Simulation summary

[PBE0-D3(BJ)/SMD//B3LYP-D4 with no outer waters] the aqueous conversion of [Ti(C3H6NO3)(OH)3(H2O)] (distorted octahedral, singlet, ligand bound by 1 amine N and 1 carboxyl O, protonated at alcohol O) to [Ti(C3H5NO3)(OH)2(H2O)] (octahedral, singlet, ligand bound by 1 alcohol O, 1 amine N and 1 carboxyl O), balanced by liquid water; ligand, in any protonation state: L-serinate (remark: not checked against measurements): standard-state Gibbs free energy change (25 °C) = 0.6 kJ/mol
[a mean-field microkinetic model on rev-vdW-DF2 (worse than guessing on published processes)] thermal atomic layer deposition of MoSi2 on the Si-terminated (10-11) surface of hexagonal MoSi2 using MoF5 followed by SiH3Cl, doses: 10 Pa for 2 s then 100 Pa for 10 s, with 5 s purges (remark: this model missed its lab check; some by-products' volatility is assumed; saturation is unsure, as dense layers rebuild the surface; a dose's limit may be the assumed depth at some temperatures): lower bound of the atomic layer deposition temperature window, scanned over 50–400 °C = 300 °C, high-temperature end of the ALD window for a scan from 50 to 400 °C = 400 °C
[CCSD(T)//ωB97X-D3(BJ)] gas-phase dissociative ionization e⁻ + GaMe2(CF3) → GaMe(CF3) + CH3⁺ + 2 e⁻ (remark: not checked against measurements): thermodynamic threshold (T = 0 K) = 13.12 eV
[r²SCAN] amorphous In-Ga oxide (In:Ga = 1:2), O atom (bonded to 1 In and 2 Ga; 3.82 Å from the defect) at interstitial H (charge +1; as a hydroxyl; nearest metals Ga at 2.4 Å, Ga at 2.4 Å, Ga at 2.7 Å, Ga at 2.8 Å and Ga at 3.0 Å) (remark: not checked against measurements; a learned potential made the glass; includes a lasting rearrangement of the glass; without the cell's charged background, about 0.2 eV higher per unit of positive charge; with the core hole its sign may differ): O 1s binding energy shift in the initial-state approximation, relative to the O mean in the pristine film = -0.09 eV, initial-state chemical shift of the O 1s XPS binding energy from the same atom's defect-free value = -0.06 eV
[HSE06 + Boltzmann transport with a constant mean free path] Y2Ni2In in P4/mbm, r2SCAN structure (remark: the same calculation in r2SCAN missed its lab check; a component's sign depends on the scattering that is assumed): ordinary low-field Hall coefficient RH for B ∥ a at 295 K (negative for electrons) = 1.62 ×10⁻¹⁰ m³/C, ordinary Hall resistivity per unit field ρH/B at 295 K for weak B along c (negative for electron-like conduction) = 1.52 ×10⁻¹⁰ m³/C, ordinary Hall coefficient R0 in the weak-field limit at 295 K, averaged over directions (negative for electron-like carriers) = 1.59 ×10⁻¹⁰ m³/C
[harmonic transition-state theory on RPBE//rev-vdW-DF2] reaction Ti(CH3CH(CH3)O)4* → Ti(CH3CH(CH3)O)3(CH3C(CH3)O)* + H* on Al-terminated γ-TiAl(110): log10(kf/s⁻¹) at 200 °C = -2.5, log10(kf/s⁻¹) at 300 °C = 0.4, log10(kf/s⁻¹) at 400 °C = 2.4, log10 kb (s⁻¹ per site, unit coverages) at 300 °C = 3.5, log10 of the reactive sticking coefficient at 300 °C = -18.8
[r²SCAN] trivalent silicon center (three Si-Si back bonds) plus added hydrogen near the (001) Si/HfO2 boundary, 0.7 Å into the Si from interface 2, the lower (001) face of Si against HfO2 (remark: one site in one model; this method missed its lab check): Si–H interatomic distance, q = 0 = 1.533 Å, harmonic Si-H stretch frequency at charge 0 = 1931 1/cm, anharmonic ν(Si-H), q = 0 = 1857 1/cm, harmonic Si-D bond-stretching wavenumber, charge state q = 0 = 1389 1/cm, anharmonic fundamental Si–²H stretch wavenumber, charge state 0 = 1350 1/cm
[HSE06 on r²SCAN geometries] Ga2O3 with an amorphous structure, O atom (bonded to 3 Ga; 4.00 Å from the defect) at interstitial H (charge -1; as H on metal; nearest metals Ga at 1.6 Å, Ga at 2.4 Å, Ga at 2.6 Å, Ga at 2.9 Å and Ga at 2.9 Å) (remark: such values missed their lab check; a learned potential made the glass; the structure isn't a minimum in HSE06; usually not the lowest form at this charge): C_Q (e²qQ/h) of ¹⁷O = 6.30 MHz
[r²SCAN-D4//ωB97X-D3(BJ)] the gas-phase addition WOF4 + N2H4 → W(NH2NH)(OH)F4 (remark: not checked against measurements): molar reaction enthalpy ΔrH at T = 298 K = -47.2 kJ/mol
[r²SCAN+rVV10] one CO2 molecule on a suspended pristine bilayer of hexagonal SiO2, at the transition state for passing through: distance between the center of mass and the sheet midplane = 1.11 Å, acute angle between the molecule's axis and the sheet's normal = 0 degrees, molecular Bader charge = -0.05 e, shortest distance from the molecule's O to the sheet's O = 2.68 Å, d_min(C_mol–Si_sheet) = 3.11 Å, longest C-O bond length in the molecule = 1.175 Å
[HSE] monoclinic HfO2 in P21/c, Mo on Hf's site, net spin 0 μB at charge +2 and 1 μB at charge +1 (remark: such energies were too low in their lab check): vertical photoluminescence energy for electron capture at charge +2 = 2.82 eV, vertical photoionisation energy for electron release from charge state +1 = 4.69 eV
[r²SCAN] cobalt monosilicide (CoSi) in P2_13, F bound to the Co vacancy, F next to 1 Si: minimum F-Si distance = 1.73 Å, F offset from the closest perfect-lattice Co position (a vacancy) = 0.82 Å
[HISS] amorphous In-Ga-Sn oxide (In:Ga:Sn = 4:1:1) (remark: a learned potential made the glass; not checked against measurements; larger cells give narrower gaps): calculated band gap including tail states = 3.13 eV
[r²SCAN] α-Al2O3 in R-3c, Os on Al's site, net spin 1 μB at charge -2 and 0 μB at charge -3 (remark: one charge is never the lowest (negative U); one vibration describes it poorly; from an extrapolated curve; such values missed their lab check): dimensionless Huang–Rhys coupling constant S for the defect relaxing in charge state -3 from its charge -2 geometry = 57
[r²SCAN-D4//PBE0-D3(BJ)] gas-phase reaction V(NEt2)4 → V(NHEt)(NEt2)3 + C2H4 (remark: not checked against measurements): ΔH‡_298K for a single step = 247.7 kJ/mol
[HSE] O vacancy in the interface region of SiO2 on Si(001), model 2, 0.2 Å into the amorphous SiO2 from interface 1, at a site bonded to 2 Si (remark: one site in one model): net spin polarization N↑ − N↓ in charge state +1 = 1 μB, shortest Si···Si separation across the vacancy, charge state +1 = 4.52 Å, peak single-atom spin from Hirshfeld population analysis, on Si, in the +1 charge state = 0.57 μB
[r²SCAN] 3C-SiC in F-43m, vacancy of C next to interstitial H, in its lowest form at each charge (remark: not checked against measurements): lowest of the three principal elastic dipole components, charge +1, Fermi level pinned to the VBM (positive = lattice dilation) = -6.8 eV, middle eigenvalue of the elastic dipole tensor, charge state +1, EF at the valence band maximum (positive for lattice expansion) = -0.6 eV, largest principal value of the elastic dipole tensor in charge state +1 with the Fermi level at the VBM (positive for lattice expansion) = 12.8 eV
[r²SCAN+rVV10] adsorbate-free Ru (0001) facet, N atom (bonded to 2 C and Hf) of intact adsorbed Hf(NMe2)4, coverage 0.99 per nm²: min. N-C bond distance = 1.44 Å, maximum bond distance r_max(N–C) = 1.45 Å, N–Hf bond length = 2.09 Å, z coordinate relative to the highest non-hydrogen atom of the slab without adsorbate = 4.6 Å
[PBE0-D3(BJ)//ωB97X-D3(BJ)] dipolar dissociation (DD) channel e⁻ + SiH3F → H⁻ + [SiH2F]⁺ + e⁻ (gas phase) (remark: not checked against measurements): thermodynamic threshold (T = 0 K) = 11.39 eV
[HSE06 ΔSCF on r²SCAN geometries] amorphous In-Ga-Zn-O (In:Ga:Zn = 3:1:2), O atom (neighbours Zn at 2.02 Å (which has 4 O), Ga at 2.10 Å (5 O), In at 2.22 Å (6 O), In at 2.24 Å (6 O)), defect-free, quenched sample 2 (remark: not checked against measurements; a learned potential made the glass): O 1s chemical shift in binding energy, referenced to the average of all O sites in the defect-free film = -0.18 eV
[RPBE] platinum (Pt), C at an interstitial site (C_i), in the lowest form on its migration path (remark: the same calculation in PBEsol missed its lab check): one third of the trace of the isotropic elastic dipole tensor, Tr(P)/3 (positive if the defect expands the lattice) = 16.9 eV
[r²SCAN] O vacancy near the interface of SiO2 deposited on the polar faces of GaN, 2.5 Å into the amorphous SiO2 from interface 1, the Ga face, (0001), of GaN against SiO2, at a site bonded to 2 Si (remark: one site in one model; a lower state of another sort isn't counted; the defect moves or rebonds away from this site; a charge may be bound only by the small cell; the same calculation in HSE06 missed its lab check): +2/0 CTL relative to the GaN VBM = 1.08 eV
[harmonic transition-state theory on optB88-vdW//rev-vdW-DF2] MoO(HCl)(NH)Cl* → MoO(NH)Cl* + HCl* on the Mo/N-terminated β-Mo2N(001) surface (remark: the same calculation in rev-vdW-DF2 missed its lab check on barriers): log10(kf/s⁻¹) at 200 °C = 11.5, log10(kf/s⁻¹) at 300 °C = 11.8, log10(kf/s⁻¹) at 400 °C = 12.0, log10 kb (s⁻¹ per site, unit coverages) at 300 °C = 10.5
[rev-vdW-DF2//PBE0-D3(BJ)] the gas-phase reaction cyclo[C(CH2CH3)CH2CH2CHCHCH] → cyclo[C(CH2)CH2CH2CHCHCH] + CH3: enthalpy change for the reaction at 298 K = 270.9 kJ/mol